Computed values

GGA-PBEsol run on monoclinic Hf4AgCu(100) (C2/m), 11.3 Å film finished: ⟨d_NN⟩ = 2.821 angstrom, separation of the film's two opposite outermost atomic planes = 9.206 angstrom, shortest nearest-neighbor distance = 2.756 angstrom
GGA-PBE run on rhombohedral ordered Cd0.5Zn0.5Te(11-20) (R3m), 6.8 Å film finished: ⟨d_NN⟩ = 2.686 angstrom, separation of the film's two opposite outermost atomic planes = 5.057 angstrom, shortest nearest-neighbor distance = 2.619 angstrom
GGA-PBE run on ordered Ba0.5Sr0.5O, (11-20) surface slab, about 8 Å thick ({110} on the underlying cubic axes), with Ca for the outermost Ba finished: ⟨d_NN⟩ = 2.356 angstrom, separation of the outermost nuclei along the surface normal = 5.493 angstrom, shortest interatomic distance between a substituted site and the remainder of the film = 2.322 angstrom
GGA-PBE run on orthorhombic BaSn(001) (Cmcm), 14.2 Å film finished: ⟨d_NN⟩ = 3.302 angstrom, separation of the film's two opposite outermost atomic planes = 12.25 angstrom, shortest nearest-neighbor distance = 2.911 angstrom
GGA-PBE run on calcium monosilicide, (001) surface slab, about 8 Å thick, with La for the outermost Ca finished: ⟨d_NN⟩ = 2.757 angstrom, separation of the outermost nuclei along the surface normal = 6.198 angstrom, shortest interatomic distance between a substituted site and the remainder of the film = 3.086 angstrom
GGA-PBEsol run on tetragonal MoGeSi(110) (I4mm), 6.9 Å film finished: ⟨d_NN⟩ = 2.566 angstrom, separation of the film's two opposite outermost atomic planes = 4.826 angstrom, shortest nearest-neighbor distance = 2.512 angstrom
GGA-PBEsol run on B2 CoFe(110) (Pm-3m), 7.9 Å film finished: ⟨d_NN⟩ = 2.381 angstrom, separation of the film's two opposite outermost atomic planes = 5.985 angstrom, shortest nearest-neighbor distance = 2.333 angstrom
GGA-PBE run on rhombohedral CdZn4S4Te(11-20) (R3m), 4.0 Å film finished: ⟨d_NN⟩ = 2.324 angstrom, separation of the film's two opposite outermost atomic planes = 3.000 angstrom, shortest nearest-neighbor distance = 2.264 angstrom
GGA-PBE run on monoclinic ordered ZrGe0.5Si1.5(001) (C2/m), 22.3 Å film finished: ⟨d_NN⟩ = 2.578 angstrom, separation of the film's two opposite outermost atomic planes = 20.57 angstrom, shortest nearest-neighbor distance = 2.375 angstrom
GGA-PBEsol run on trigonal Ti2NbAl3(10-10) (P-3m1), 15.6 Å film finished: ⟨d_NN⟩ = 2.656 angstrom, separation of the film's two opposite outermost atomic planes = 14.51 angstrom, shortest nearest-neighbor distance = 2.598 angstrom
GGA-PBE run on trigonal HgCd2S2Se(11-20) (P3m1), 6.4 Å film finished: ⟨d_NN⟩ = 2.544 angstrom, separation of the film's two opposite outermost atomic planes = 4.854 angstrom, shortest nearest-neighbor distance = 2.491 angstrom
GGA-PBE run on thortveitite (scandium pyrosilicate), (110)-oriented surface, 15.4 Å film finished: ⟨d_NN⟩ = 1.721 angstrom, separation of the film's two opposite outermost atomic planes = 14.46 angstrom, shortest nearest-neighbor distance = 1.622 angstrom
GGA-PBE run on orthorhombic La4N2S3(100) (Pnnm), 6.8 Å film finished: ⟨d_NN⟩ = 2.519 angstrom, shortest nearest-neighbor distance = 2.282 angstrom
PBE+D3(BJ) run on monoclinic ordered Nb0.5Ta0.5O2 (Cm), 2D sheet, 2 layers finished: ⟨d_NN⟩ = 2.024 angstrom, separation of the outermost nuclei along the surface normal = 7.308 angstrom, average layer-to-layer distance = 4.927 angstrom
GGA-PBEsol run on rhombohedral ordered Ge2.5Si1.5C(11-20) (R3m), 5.4 Å film finished: ⟨d_NN⟩ = 2.105 angstrom, separation of the film's two opposite outermost atomic planes = 4.849 angstrom, shortest nearest-neighbor distance = 1.508 angstrom
GGA-PBEsol run on tetragonal ordered Sc0.6Al0.4N(110) (I4/mmm), 4.3 Å film finished: ⟨d_NN⟩ = 2.046 angstrom, separation of the film's two opposite outermost atomic planes = 2.268 angstrom, shortest nearest-neighbor distance = 1.940 angstrom
r²SCAN run on monoclinic W2MoGe2Si4(010) (C2/m), 4.6 Å film finished: ⟨d_NN⟩ = 2.513 angstrom, separation of the film's two opposite outermost atomic planes = 3.197 angstrom, shortest nearest-neighbor distance = 2.398 angstrom
GGA-PBE run on orthorhombic WReB(110) (Fmmm), 8.1 Å film finished: ⟨d_NN⟩ = 2.272 angstrom, separation of the film's two opposite outermost atomic planes = 7.052 angstrom, shortest nearest-neighbor distance = 2.221 angstrom
GGA-PBEsol run on monoclinic RuCoGeSi(100) (P21), 4.6 Å film finished: ⟨d_NN⟩ = 2.347 angstrom, separation of the film's two opposite outermost atomic planes = 3.581 angstrom, shortest nearest-neighbor distance = 2.317 angstrom
GGA-PBEsol run on TaN (P-62m), (10-10) surface, 16.5 Å film finished: ⟨d_NN⟩ = 2.077 angstrom, separation of the film's two opposite outermost atomic planes = 14.61 angstrom, shortest nearest-neighbor distance = 2.037 angstrom
GGA-PBEsol run on tetragonal Zr2Ni(101) (I4/mcm), 10.0 Å film finished: ⟨d_NN⟩ = 2.608 angstrom, separation of the film's two opposite outermost atomic planes = 8.560 angstrom, shortest nearest-neighbor distance = 2.525 angstrom
GGA-PBEsol run on monoclinic ordered Mg0.5Zn0.5O(010) (C2/m), 7.5 Å film finished: ⟨d_NN⟩ = 2.034 angstrom, separation of the film's two opposite outermost atomic planes = 5.979 angstrom, shortest nearest-neighbor distance = 1.972 angstrom
GGA-PBE run on monoclinic ordered Sc0.75Al0.25N(010) (C2/m), 4.7 Å film finished: ⟨d_NN⟩ = 2.018 angstrom, separation of the film's two opposite outermost atomic planes = 3.099 angstrom, shortest nearest-neighbor distance = 1.854 angstrom
GGA-PBE run on tetragonal ordered Rb0.5K0.5Cl(110) (P4/mmm), 13.1 Å film finished: ⟨d_NN⟩ = 3.219 angstrom, separation of the film's two opposite outermost atomic planes = 9.967 angstrom, shortest nearest-neighbor distance = 3.152 angstrom
r²SCAN run on orthorhombic PdNiSi2(010) (Pmmn), 6.6 Å film finished: ⟨d_NN⟩ = 2.342 angstrom, separation of the film's two opposite outermost atomic planes = 4.878 angstrom, shortest nearest-neighbor distance = 2.277 angstrom
GGA-PBE run on tetragonal InTe (I4/mcm), (100) surface, 4.3 Å film finished: ⟨d_NN⟩ = 3.034 angstrom, separation of the film's two opposite outermost atomic planes = 2.971 angstrom, shortest nearest-neighbor distance = 2.863 angstrom
r²SCAN run on orthorhombic MgZn2Se3(010) (Imm2), 12.2 Å film finished: ⟨d_NN⟩ = 2.436 angstrom, separation of the film's two opposite outermost atomic planes = 10.60 angstrom, shortest nearest-neighbor distance = 2.390 angstrom
PBE+D3(BJ) run on Janus SnSSe, 2D sheet, 3 layers finished: ⟨d_NN⟩ = 2.639 angstrom, separation of the outermost nuclei along the surface normal = 14.93 angstrom, average layer-to-layer distance = 5.924 angstrom
r²SCAN run on CaCuP (P63/mmc), (11-20) surface, 8.0 Å film finished: ⟨d_NN⟩ = 2.443 angstrom, separation of the film's two opposite outermost atomic planes = 5.981 angstrom, shortest nearest-neighbor distance = 2.210 angstrom
PBE+D3(BJ) run on MgNSe3 (R-3), sheet, 1 layer finished: ⟨d_NN⟩ = 2.053 angstrom, separation of the outermost nuclei along the surface normal = 3.318 angstrom, unit cell dimension a = 5.992 angstrom
GGA-PBE run on Heusler MgNi2Sn(110), 6.6 Å film finished: ⟨d_NN⟩ = 2.593 angstrom, separation of the film's two opposite outermost atomic planes = 4.675 angstrom, shortest nearest-neighbor distance = 2.485 angstrom
GGA-PBE run on hcp Cd (P63/mmc), (10-11) surface, 11.9 Å film finished: ⟨d_NN⟩ = 3.004 angstrom, shortest nearest-neighbor distance = 3.004 angstrom